First-principles data

A thin film exposing the (101) face of Cu1 Ga2 Te4 (thickness t ≈ 10 Å (ordered-cell indices), Se substitution at the outermost Te sites) was studied in HSE06, where its computed band gap equals 0.0 eV.